Simulation summary

MACE-MPA-0 (machine-learned potential) run on Pd2Ni4Mg3Sb3 [Imm2, orthorhombic] finished: Hill shear modulus = 27.42 GPa, Hill Young's modulus E_H = 75.74 GPa, maximum zone-centre vibrational frequency of the computational cell = 256.5 cm-1, mixing energy relative to MgPd2Sb and MgNi2Sb in the Fm-3m structure = 17.83 meV atom⁻¹, ν_VRH = 0.381, isotropic aggregate V_P = 4.283 km s⁻¹
rVV10 run on LuAlBr2Cl4 [P1] finished: Hill shear modulus = 8.73 GPa, Hill Young's modulus E_H = 22.59 GPa, maximum zone-centre vibrational frequency of the computational cell = 331.7 cm-1, mixing energy relative to LuAlCl6 and LuAlBr6 in the C2 structure = 2.285 meV atom⁻¹, ν_VRH = 0.294
PET-OMat-S (machine-learned potential) run on AuRhIr2Ba2B4 [C222, orthorhombic] finished: Hill shear modulus = 52.14 GPa, Hill Young's modulus E_H = 131.8 GPa, ν_VRH = 0.264, isotropic aggregate V_P = 4.217 km s⁻¹, v_t (polycrystal) = 2.387 km s⁻¹, Debye temperature from elastic constants = 300.5 K
DFT-PBEsol run on AcRhH6 [R-3m] finished: Hill shear modulus = 43.53 GPa, Hill Young's modulus E_H = 107.1 GPa, elastic stiffness coefficient c11 = 138.4 GPa, elastic stiffness coefficient c12 = 36.49 GPa, elastic stiffness coefficient c13 = 37.96 GPa
PET-OMat-S+D3(BJ) (machine-learned potential) run on Ga5InAs6 [P3m1, trigonal] finished: Hill shear modulus = 34.27 GPa, Hill Young's modulus E_H = 87.03 GPa, elastic stiffness coefficient c11 = 110.5 GPa, elastic stiffness coefficient c12 = 44.87 GPa, elastic stiffness coefficient c13 = 29.86 GPa, elastic stiffness coefficient c33 = 137.8 GPa
PET-OMat-S (machine-learned potential) run on Cu2PtMn [I4/mmm, tetragonal] finished: Hill shear modulus = 60.94 GPa, Hill Young's modulus E_H = 160.6 GPa, elastic stiffness coefficient c11 = 198.4 GPa, elastic stiffness coefficient c12 = 129.7 GPa, elastic stiffness coefficient c13 = 120.2 GPa, elastic stiffness coefficient c33 = 188.8 GPa
PET-OMat-S (machine-learned potential) run on Zn6S3TeSe2 [C2, monoclinic] finished: Hill shear modulus = 28.75 GPa, Hill Young's modulus E_H = 74.08 GPa, maximum zone-centre vibrational frequency of the computational cell = 281.4 cm-1, mixing energy relative to Zn2STe and Zn2SSe in the P-4m2 structure = 4.229 meV atom⁻¹, ν_VRH = 0.288, isotropic aggregate V_P = 4.533 km s⁻¹
MACE-MPA-0 (machine-learned potential) run on In3Zn3Ag3TiZr2 [Cmm2, orthorhombic] finished: Hill shear modulus = 30.66 GPa, Hill Young's modulus E_H = 81.94 GPa, maximum zone-centre vibrational frequency of the computational cell = 174.2 cm-1, mixing energy relative to TiAgZnIn and ZrAgZnIn in the P4mm structure = 3.086 meV atom⁻¹, ν_VRH = 0.337, isotropic aggregate V_P = 3.923 km s⁻¹
PET-MAD-S 1.6 (machine-learned potential) run on ZnCd3Mg2S6 [P-4m2, tetragonal] finished: Hill shear modulus = 19.72 GPa, Hill Young's modulus E_H = 53.47 GPa, elastic stiffness coefficient c11 = 94.14 GPa, elastic stiffness coefficient c12 = 35.36 GPa, elastic stiffness coefficient c13 = 55.06 GPa, elastic stiffness coefficient c33 = 77.59 GPa
Stillinger-Weber (force field) run on Cd2Zn4Se3Te3 [P3m1] finished: Hill shear modulus = 25.36 GPa, Hill Young's modulus E_H = 66.53 GPa, elastic stiffness coefficient c11 = 97.35 GPa, elastic stiffness coefficient c12 = 43.58 GPa, elastic stiffness coefficient c13 = 38.11 GPa, elastic stiffness coefficient c33 = 95.42 GPa
MACE-MPA-0 (machine-learned potential) run on TiHf3Ba4O12 [Amm2, orthorhombic] finished: Hill shear modulus = 90.56 GPa, Hill Young's modulus E_H = 224.8 GPa, ν_VRH = 0.241, isotropic aggregate V_P = 5.935 km s⁻¹, v_t (polycrystal) = 3.465 km s⁻¹, Debye temperature from elastic constants = 468.3 K
DFT-PBEsol run on MgB2C2 [Pnnm, orthorhombic] finished: Hill shear modulus = 122.1 GPa, Hill Young's modulus E_H = 284.7 GPa, ν_VRH = 0.166, isotropic aggregate V_P = 10.96 km s⁻¹, v_t (polycrystal) = 6.936 km s⁻¹
HSEsol run on FeLuSr2O6 [Fm-3m, cubic] (remark: not the ground state) finished: Hill shear modulus = 89.10 GPa, Hill Young's modulus E_H = 227.5 GPa, elastic stiffness coefficient c11 = 338.6 GPa, elastic stiffness coefficient c12 = 85.40 GPa, elastic stiffness coefficient c44 = 70.21 GPa, maximum spin magnetic moment on a single atom = 2.674 Bohr magnetons
PET-OMat-S (machine-learned potential) run on zinc cyanamide [I-4m2, tetragonal] finished: Hill shear modulus = 20.52 GPa, Hill Young's modulus E_H = 56.79 GPa, elastic stiffness coefficient c11 = 118.6 GPa, elastic stiffness coefficient c12 = 19.68 GPa, elastic stiffness coefficient c13 = 76.86 GPa, elastic stiffness coefficient c33 = 263.4 GPa
PET-MAD-S 1.6 (machine-learned potential) run on Ga2Pd [I4/mcm, tetragonal] finished: Hill shear modulus = 25.38 GPa, Hill Young's modulus E_H = 70.37 GPa, elastic stiffness coefficient c11 = 130.7 GPa, elastic stiffness coefficient c12 = 106.1 GPa, elastic stiffness coefficient c13 = 76.20 GPa, elastic stiffness coefficient c33 = 150.4 GPa
DFT-PBEsol run on Nb2PbSrO8 [C2/m, monoclinic] finished: Hill shear modulus = 22.54 GPa, Hill Young's modulus E_H = 57.32 GPa, ν_VRH = 0.272, isotropic aggregate V_P = 3.808 km s⁻¹, v_t (polycrystal) = 2.132 km s⁻¹
PET-OMAD-S (machine-learned potential) run on CsKS [R-3m] finished: Hill shear modulus = 7.33 GPa, Hill Young's modulus E_H = 19.25 GPa, elastic stiffness coefficient c11 = 25.57 GPa, elastic stiffness coefficient c12 = 12.27 GPa, elastic stiffness coefficient c13 = 13.45 GPa, elastic stiffness coefficient c33 = 24.66 GPa
DFT-r2SCAN run on lead metaniobate [C2/m, monoclinic] finished: Hill shear modulus = 44.73 GPa, Hill Young's modulus E_H = 116.3 GPa, ν_VRH = 0.301, isotropic aggregate V_P = 5.084 km s⁻¹, v_t (polycrystal) = 2.714 km s⁻¹; vs expt.: PbNb2O6 (Amm2): Young's modulus = 62 GPa (298 K, poled ceramic); PbNb2O6 (phase not stated): longitudinal speed of sound = 3300 m/s (ceramic)
MACE-MPA-0 (machine-learned potential) run on NiCuSb [F-43m, cubic] finished: Hill shear modulus = 27.78 GPa, Hill Young's modulus E_H = 75.88 GPa, elastic stiffness coefficient c11 = 123.8 GPa, elastic stiffness coefficient c12 = 79.19 GPa, elastic stiffness coefficient c44 = 32.20 GPa, ν_VRH = 0.365
PET-MAD-S 1.6 (machine-learned potential) run on Ag2TiHf [P4mm, tetragonal] finished: Hill shear modulus = 48.40 GPa, Hill Young's modulus E_H = 128.6 GPa, elastic stiffness coefficient c11 = 161.2 GPa, elastic stiffness coefficient c12 = 121.7 GPa, elastic stiffness coefficient c13 = 106.2 GPa, elastic stiffness coefficient c33 = 144.5 GPa
PET-OMat-S (machine-learned potential) run on Zn2AgY [Fm-3m, cubic] finished: Hill shear modulus = 18.66 GPa, Hill Young's modulus E_H = 51.52 GPa, ν_VRH = 0.381, isotropic aggregate V_P = 3.655 km s⁻¹, v_t (polycrystal) = 1.604 km s⁻¹, Debye temperature from elastic constants = 203.0 K
PET-OMAD-S (machine-learned potential) run on CuPtY2 [Amm2, orthorhombic] finished: Hill shear modulus = 26.33 GPa, Hill Young's modulus E_H = 71.72 GPa, ν_VRH = 0.362, isotropic aggregate V_P = 3.769 km s⁻¹, v_t (polycrystal) = 1.753 km s⁻¹, Debye temperature from elastic constants = 212.6 K
SevenNet-l3i5+D3(BJ) (machine-learned potential) run on SnIn2Si3O11 [P1, triclinic] finished: Hill shear modulus = 28.68 GPa, Hill Young's modulus E_H = 73.10 GPa, ν_VRH = 0.275
PET-MAD-S 1.6 (machine-learned potential) run on LuCdAsS [R3m, rhombohedral] finished: Hill shear modulus = 10.50 GPa, Hill Young's modulus E_H = 29.47 GPa, elastic stiffness coefficient c11 = 64.15 GPa, elastic stiffness coefficient c12 = 41.35 GPa, elastic stiffness coefficient c13 = 40.88 GPa, elastic stiffness coefficient c33 = 90.44 GPa
DFT-PBEsol run on AlIn5Sb6 [Pmm2, orthorhombic] finished: Hill shear modulus = 21.46 GPa, Hill Young's modulus E_H = 55.39 GPa, ν_VRH = 0.290, Vickers hardness (empirical model) = 3.241 GPa, isotropic aggregate V_P = 3.643 km s⁻¹, v_t (polycrystal) = 1.980 km s⁻¹
PET-OMAD-S (machine-learned potential) run on In4PAsSb2 [P-42m, tetragonal] finished: Hill shear modulus = 21.88 GPa, Hill Young's modulus E_H = 57.02 GPa, elastic stiffness coefficient c11 = 67.37 GPa, elastic stiffness coefficient c12 = 39.65 GPa, elastic stiffness coefficient c13 = 38.28 GPa, elastic stiffness coefficient c33 = 67.74 GPa
DFT-r2SCAN run on IrRuNbMg [F-43m, cubic] finished: Hill shear modulus = 118.2 GPa, Hill Young's modulus E_H = 301.1 GPa, elastic stiffness coefficient c11 = 376.5 GPa, elastic stiffness coefficient c12 = 144.9 GPa, elastic stiffness coefficient c44 = 119.8 GPa, ν_VRH = 0.274
SevenNet-l3i5+D3(BJ) (machine-learned potential) run on AcCsO2 [P6_3/mmc, hexagonal] finished: Hill shear modulus = 25.31 GPa, Hill Young's modulus E_H = 66.27 GPa, elastic stiffness coefficient c11 = 114.5 GPa, elastic stiffness coefficient c12 = 44.20 GPa, elastic stiffness coefficient c13 = 26.01 GPa, elastic stiffness coefficient c33 = 103.2 GPa
DFT-PBEsol run on Cs2P2S5O [Imm2, orthorhombic] finished: Hill shear modulus = 5.04 GPa, Hill Young's modulus E_H = 12.78 GPa, maximum zone-centre vibrational frequency of the computational cell = 751.3 cm-1, mixing energy relative to CsPS3 and CsPO3 in the Immm structure = -2.896 meV atom⁻¹, ν_VRH = 0.268, isotropic aggregate V_P = 2.367 km s⁻¹
PET-OMAD-S (machine-learned potential) run on Ga4InCuTe8 [P-42m, tetragonal] finished: Hill shear modulus = 19.29 GPa, Hill Young's modulus E_H = 48.53 GPa, elastic stiffness coefficient c11 = 51.67 GPa, elastic stiffness coefficient c12 = 28.47 GPa, elastic stiffness coefficient c13 = 23.57 GPa, elastic stiffness coefficient c33 = 47.07 GPa
MACE-MPA-0 (machine-learned potential) run on CdZn3Sb4P4 [P1, triclinic] finished: Hill shear modulus = 15.35 GPa, Hill Young's modulus E_H = 39.65 GPa, maximum zone-centre vibrational frequency of the computational cell = 329.7 cm-1, mixing energy relative to CdSbP and ZnSbP in the C2 structure = 4.706 meV atom⁻¹, ν_VRH = 0.292, isotropic aggregate V_P = 3.190 km s⁻¹
MACE-MPA-0 (machine-learned potential) run on Al3CuHf3Si2 [P-62m, hexagonal] finished: Hill shear modulus = 72.32 GPa, Hill Young's modulus E_H = 186.6 GPa, elastic stiffness coefficient c11 = 205.8 GPa, elastic stiffness coefficient c12 = 107.5 GPa, elastic stiffness coefficient c13 = 114.1 GPa, elastic stiffness coefficient c33 = 255.7 GPa